ordered BaPbHf₀.₅Zr₁.₅O₆ (space group P-4m2, tetragonal) / HSE06 (remark: doubtful: the cell and its end members may not have kept one structure) / BaPbHf₂O₆–BaPbZr₂O₆ mixing energy (Fm-3m endmembers as reference): -0.034 meV atom⁻¹